Simulation summary

Task: estimate the r²SCAN+rVV10 result for sphalerite-structure ZnS:Mg (8.33 at.% of cations) (fully relaxed Zn<sub>44</sub>Mg<sub>4</sub>S<sub>48</sub> supercell, one special quasi-random structure) (remark: not checked against measurements).
Answer: energy above the wurtzite phase -4.3 meV per formula unit

Task: estimate the HSE06 on r²SCAN+rVV10 geometries result for layered hexagonal (held flat) Zn0.67Mg0.33O with Zr on 4.17% of the cation sites and compensating vacancies on 4.17% of the cation sites (stress-free, one quasi-random Zn28Mg16Zr2O48 cell) (remark: not checked against measurements).
Answer: energy above the wurtzite phase 30.0 meV per formula unit

Task: estimate the GGA-PBEsol result for indium-doped rocksalt ZnO, dopant site fraction 12.5%, compensating cation-vacancy site fraction 6.25% (fully relaxed Zn<sub>39</sub>In<sub>6</sub>O<sub>48</sub> supercell, one special quasi-random structure) (remark: the same calculation in r2SCAN+rVV10 missed its lab check).
Answer: energy above the wurtzite phase 107.0 meV per formula unit

Task: estimate the r²SCAN+rVV10 result for cubic rocksalt (B1) AlN with magnesium and tungsten substituting 6.25% and 2.08% of the cations, respectively (fully relaxed Al<sub>44</sub>Mg<sub>3</sub>WN<sub>48</sub> supercell, one special quasi-random structure) (remark: this method missed its lab check).
Answer: energy above the wurtzite phase 243.1 meV per formula unit

Task: estimate the GGA-PBEsol result for rock salt AlN with Li on 4.17% of the cation sites and Si on 8.33% of the cation sites (stress-free, one quasi-random Al42Si4Li2N48 cell) (remark: the same calculation in r2SCAN+rVV10 missed its lab check).
Answer: energy above the wurtzite phase 232.4 meV per formula unit

Q: What does HSE06 on r²SCAN+rVV10 geometries give for AlN, layered hexagonal, buckling suppressed by constraint, cation-site dopants Mg (25%) and W (8.33%) (fully relaxed Al<sub>32</sub>Mg<sub>12</sub>W<sub>4</sub>N<sub>48</sub> supercell, one special quasi-random structure) (remark: not checked against measurements; a structure has almost no gap, so the k-mesh may be too coarse)?
A: The energy above the wurtzite phase is 106.0 meV per formula unit.

Task: estimate the LDA result for cubic rocksalt (B1) AlN with magnesium and molybdenum substituting 37.5% and 12.5% of the cations, respectively (fully relaxed Al<sub>24</sub>Mg<sub>18</sub>Mo<sub>6</sub>N<sub>48</sub> supercell, one special quasi-random structure) (remark: the same calculation in r2SCAN+rVV10 missed its lab check; an electronic state is unsure; a structure has almost no gap, so the k-mesh may be too coarse).
Answer: energy above the wurtzite phase -89.2 meV per formula unit

Q: What does HSE06 on r²SCAN+rVV10 geometries give for the layered hexagonal polymorph of Zn<sub>0.67</sub>Mg<sub>0.33</sub>O (kept unbuckled) with sodium on 8.33% of the metal sites and 4.17% of the oxygen sites vacant for charge balance (fully relaxed Zn<sub>28</sub>Mg<sub>16</sub>Na<sub>4</sub>O<sub>46</sub> supercell, one special quasi-random structure) (remark: not checked against measurements)?
A: The energy above the wurtzite phase is 59.4 meV per formula unit.

Q: What does GGA-PBEsol give for cubic rocksalt (B1) AlN with beryllium and silicon substituting 25% and 25% of the cations, respectively (fully relaxed Al<sub>24</sub>Be<sub>12</sub>Si<sub>12</sub>N<sub>48</sub> supercell, one special quasi-random structure) (remark: the same calculation in r2SCAN+rVV10 missed its lab check)?
A: The energy above the wurtzite phase is 436.1 meV per formula unit.

Task: estimate the HSE06 on r²SCAN+rVV10 geometries result for rock salt GaN with Zn on 12.5% of the cation sites and Ge on 12.5% of the cation sites (stress-free, one quasi-random Ga36Zn6Ge6N48 cell) (remark: the same calculation in r2SCAN+rVV10 missed its lab check).
Answer: energy above the wurtzite phase 874.8 meV per formula unit

Q: What does GGA-PBEsol give for rock salt AlN with Li on 12.5% of the cation sites and Si on 25% of the cation sites (stress-free, one quasi-random Al30Si12Li6N48 cell) (remark: the same calculation in r2SCAN+rVV10 missed its lab check)?
A: The energy above the wurtzite phase is 236.0 meV per formula unit.

Task: estimate the GGA-PBEsol result for rock salt AlN with Mg on 12.5% of the cation sites and Zr on 12.5% of the cation sites (stress-free, one quasi-random Al36Mg6Zr6N48 cell) (remark: the same calculation in r2SCAN+rVV10 missed its lab check).
Answer: energy above the wurtzite phase 76.4 meV per formula unit